First-principles data

According to HSE06 on r²SCAN geometries, R3m InGaZnO4 with 25% of the In atoms replaced by Y (3.1×10²¹ cm⁻³) (crystal with separate Ga and Zn layers, neutral dopants in a periodic supercell, undoped r2SCAN lattice parameters, without SOC) (remark: not checked against measurements) has a number of free carriers per dopant atom in the host bands of 0.00, a computed host bandgap before doping of 2.996 eV and a computed doped-supercell band gap (filled to empty bands, sampled k-points) of 3.315 eV.
At the r²SCAN+rVV10 level, a polar orthorhombic Hf0.5Zr0.5O2(111) thin film (space group Pca2_1) with copper (111) top and bottom electrodes shorted together (6 cation planes thick, ordered alloy, fcc Cu strained to fit the film, abrupt single-domain model, polarization counted from cubic fluorite, at the interface that the polarization points toward) (remark: not checked against measurements; the electrode is strained by up to 5.7%) shows a N_contacts/A for Zr(film)–Cu(electrode) of 15.5 per nm², a minimum distance between Zr in the film and Cu in the electrode of 2.99 Å and a mean contact distance between the film's zirconium and the electrode's copper atoms of 3.20 Å.
According to scalar-relativistic r²SCAN, an isolated pair of neutral P and Lu atoms (lowest electronic state found) has an energy of the second-lowest electron configuration found relative to the lowest at r = 0.4 Å of 0.22 eV, an energy of the second-lowest electron configuration found relative to the lowest at r = 0.45 Å of 0.76 eV, an energy of the second-lowest electron configuration found relative to the lowest at r = 0.5 Å of 0.72 eV, an energy of the second-lowest electron configuration found relative to the lowest at r = 0.6 Å of 1 eV, an energy of the second-lowest electron configuration found relative to the lowest at r = 0.7 Å of 0.06 eV and an energy of the second-lowest electron configuration found relative to the lowest at r = 0.8 Å of 0.64 eV.
According to PBE0-D3(BJ)//ωB97X-D3(BJ), the gas-phase DEA channel AlCl3(PH3) + e⁻ → AlCl2(PH3)⁻ (as loosely bound fragments) + Cl (remark: not checked against measurements) has a thermodynamic energy threshold E_thr at 0 K of 3.28 eV.
At the LAK level, gamma-magnesium silver antimonide (at the r2SCAN equilibrium geometry) (remark: without dispersion, so weakly bound layers or chains may lie too far apart) shows an average Fermi velocity of 7.05 ×10⁵ m/s.
According to r²SCAN, polar orthorhombic (Pca21) ZrO2 with Lu on 18.8% of the cation sites and compensating vacancies on 4.69% of the O sites (stress-free, one quasi-random Zr26Lu6O61 cell, single domain, axis 1 the long one and 3 along the polarization as counted from fluorite) (remark: not checked against measurements; the polar phase is strongly distorted) has an elastic stiffness coefficient c11 (Voigt notation) of 307 GPa, an elastic stiffness coefficient c22 (Voigt notation) of 387 GPa, an elastic stiffness coefficient c33 (Voigt notation) of 367 GPa, an elastic stiffness coefficient c23 (Voigt notation) of 127 GPa, an elastic stiffness coefficient c13 (Voigt notation) of 83 GPa and an elastic stiffness coefficient c12 (Voigt notation) of 124 GPa.
At the LDA on r²SCAN+rVV10 geometries level, a free-standing HfO2 slab (parent phase: polar orthorhombic Pca21, orientation: (111), cation layers: 8) (polar c axis, coverage of 4 H2O per 45 Å² on each face) (remark: the same calculation in r2SCAN+rVV10 missed its lab check; includes the effect of the field from its faces' net charge) shows an integral adsorption energy per H2O, starting from the uncovered film (negative for exothermic uptake) of -1.577 eV.
At the ωB97M-V//ωB97X-D3(BJ) level, electron-impact cracking of SiHClBr gas to SiHBr⁺ + Cl + 2e⁻ (remark: not checked against measurements) shows a thermodynamic energy threshold E_thr at 0 K of 12.24 eV.